trigonal FePtNi2 (P-3m1) was studied in EAM (force field), where its G_VRH equals 54.02 GPa, its VRH-averaged elastic modulus E equals 146.7 GPa, its C11 equals 236.9 GPa, its C12 equals 159.9 GPa, its C13 equals 115.9 GPa and its C33 equals 295.6 GPa. Mo4S5Se3 (Pm) was studied in HSE06@PBE, where its calculated energy gap equals 1.2 eV. Within PBEsol, rhombohedral NaNbO3 (R3c) is found to have a formation enthalpy of -2.6 eV/atom. In the lab, NaNbO3 (Pbcm) shows a formation enthalpy of -1315.9 kJ/mol (298 K). Within rev-vdW-DF2, rhombohedral V2WMo2C5 (R-3m) is found to have an average volume per atom of 10 Å3/atom.